DFT results

An ordered monolayer of the carboxylic acid C5H10O2 (R-COOH → RCOO* + H*, R = butyl, H* on a surface anion) on bare La2O3(0001) in its hexagonal polymorph (grafting density 4.99 molecules/nm², 2 per simulation cell) was studied in r²SCAN+rVV10 on rev-vdW-DF2 geometries (remark: not checked against measurements; includes a rearrangement of the surface), where its reaction energy per molecule (from the uncoated surface and the gas, negative if favourable) equals -2.31 eV.
Within BEEF-vdW on rev-vdW-DF2 geometries, an ordered monolayer of the sulfonic acid C12H26O3S (R-SO3H → RSO3* + ½ H2, R = dodecyl) on bare NiAl(110) (3.46 molecules per nm², 2 per cell) (remark: not checked against measurements) is found to have a reaction energy per molecule (from the uncoated surface and the gas, negative if favourable) of -2.46 eV and a work function of the uncoated surface of 4.91 eV.
Within r²SCAN+rVV10 on rev-vdW-DF2 geometries, an ordered monolayer of the thiol C6HF5S (R-SH → RS* + H*, R = pentafluorophenyl, H* on a surface anion) on clean rutile TiO2(110) slab (grafting density 2.09 molecules/nm², 2 per simulation cell) (remark: not checked against measurements; sensitive to the slab's thickness) is found to have a reaction energy per molecule (from the uncoated surface and the gas, negative if favourable) of -1.57 eV.
An ordered monolayer of the carboxylic acid C7H5F9O2 (R-COOH → RCOO* + ½ H2, R = 1H,1H,2H,2H-perfluorohexyl) on unmodified nickel (111) (grafting density 2.4 molecules/nm², 1 per simulation cell) was studied in BEEF-vdW on rev-vdW-DF2 geometries (remark: not checked against measurements), where its reaction energy per molecule (from the uncoated surface and the gas, negative if favourable) equals -1.05 eV and its work function of the uncoated surface equals 5.28 eV.
Within r²SCAN+rVV10 on rev-vdW-DF2 geometries, an ordered monolayer of the alcohol C18H38O (R-OH → RO* + H*, R = octadecyl, H* on a surface anion) on clean AlN(10-10) (grafting density 4.32 molecules/nm², 2 per simulation cell) (remark: not checked against measurements) is found to have a reaction energy per molecule (from the uncoated surface and the gas, negative if favourable) of -4.78 eV.
Within BEEF-vdW on rev-vdW-DF2 geometries, an ordered monolayer of the carboxylic acid C5H10O2 (R-COOH → RCOO* + ½ H2, R = butyl) on clean RuAl(110) (grafting density 3.19 molecules/nm², 2 per simulation cell) (remark: not checked against measurements; r2SCAN+rVV10's magnetism here may be an artefact) is found to have a reaction energy per molecule (from the uncoated surface and the gas, negative if favourable) of -1.34 eV and a work function of the uncoated surface of 4.91 eV.
Within optB88-vdW on rev-vdW-DF2 geometries, an ordered monolayer of the thiol C10H5F17S (R-SH → RS* + H*, R = 1H,1H,2H,2H-perfluorodecyl, H* on a surface anion) on bare (1-102) surface of α-Al2O3 (grafting density 3.08 molecules/nm², 3 per simulation cell) (remark: not checked against measurements) is found to have a reaction energy per molecule (from the uncoated surface and the gas, negative if favourable) of -2.50 eV.
Within BEEF-vdW on rev-vdW-DF2 geometries, an ordered monolayer of the sulfonic acid C4H10O3S (R-SO3H → RSO3* + ½ H2, R = butyl) on bare Al(111) (4.15 molecules per nm², 2 per cell) (remark: not checked against measurements; a thicker slab binds a little more weakly) is found to have a reaction energy per molecule (from the uncoated surface and the gas, negative if favourable) of -2.21 eV.
An ordered monolayer of the carboxylic acid C13H26O2 (R-COOH → RCOO* + H*, R = dodecyl, H* on a surface anion) on clean rutile SnO2(110) slab (grafting density 3.11 molecules/nm², 2 per simulation cell) was studied in r²SCAN+rVV10 on rev-vdW-DF2 geometries (remark: not checked against measurements; sensitive to the slab's thickness), where its reaction energy per molecule (from the uncoated surface and the gas, negative if favourable) equals -3.56 eV.
An ordered monolayer of the carboxylic acid C13H10O2 (R-COOH → RCOO* + ½ H2, R = biphenyl-4-yl) on unmodified rhodium (111) (grafting density 4.02 molecules/nm², 2 per simulation cell) was studied in BEEF-vdW on rev-vdW-DF2 geometries (remark: not checked against measurements), where its reaction energy per molecule (from the uncoated surface and the gas, negative if favourable) equals -1.10 eV and its work function of the uncoated surface equals 5.36 eV.
An ordered monolayer of the carboxylic acid C12H22O2 (R-COOH → RCOO* + H*, R = undec-10-enyl, H* on a surface anion) on ZrO2(-111) (monoclinic, clean surface) (grafting density 2.25 molecules/nm², 1 per simulation cell) was studied in optB88-vdW on rev-vdW-DF2 geometries (remark: not checked against measurements), where its reaction energy per molecule (from the uncoated surface and the gas, negative if favourable) equals -3.53 eV.
Within optB88-vdW on rev-vdW-DF2 geometries, an ordered monolayer of the alcohol C10H5F17O (R-OH → RO* + ½ H2, R = 1H,1H,2H,2H-perfluorodecyl) on unmodified molybdenum (110) (grafting density 2.86 molecules/nm², 1 per simulation cell) (remark: not checked against measurements) is found to have a reaction energy per molecule (from the uncoated surface and the gas, negative if favourable) of -2.92 eV.
Within BEEF-vdW on rev-vdW-DF2 geometries, an ordered monolayer of the phosphonic acid C7H9O3P (R-PO(OH)2 → RPO3H* + ½ H2, R = benzyl) on unmodified tungsten (110) (grafting density 3.54 molecules/nm², 1 per simulation cell) (remark: not checked against measurements) is found to have a reaction energy per molecule (from the uncoated surface and the gas, negative if favourable) of -2.41 eV and a work function of the uncoated surface of 5.05 eV.
An ordered monolayer of the amine C8H19N (R-NH2 → RNH2*, R = octyl) on bare Cu(110) (5.58 molecules per nm², 1 per cell) was studied in BEEF-vdW on rev-vdW-DF2 geometries (remark: not checked against measurements; a thicker slab binds a little more weakly), where its reaction energy per molecule (from the uncoated surface and the gas, negative if favourable) equals -0.90 eV.
Within r²SCAN+rVV10 on rev-vdW-DF2 geometries, an ordered monolayer of the amine C4H11N (R-NH2 → RNH2*, R = butyl) on unmodified titanium (0001) (grafting density 4.49 molecules/nm², 1 per simulation cell) (remark: not checked against measurements; r2SCAN+rVV10's magnetism here may be an artefact; without spin, though the layer may be magnetic) is found to have a reaction energy per molecule (from the uncoated surface and the gas, negative if favourable) of -1.47 eV.
Within rev-vdW-DF2, an ordered monolayer of the sulfonic acid C4H10O3S (R-SO3H → RSO3* + H*, R = butyl, H* on a surface anion) on bare tetragonal SrTiO3(001), SrO-ended (grafting density 2.2 molecules/nm², 2 per simulation cell) (remark: not checked against measurements) is found to have a reaction energy per molecule (from the uncoated surface and the gas, negative if favourable) of -3.20 eV and a reaction energy per area (from the uncoated surface and the gas, negative if favourable) of -7.0 eV/nm².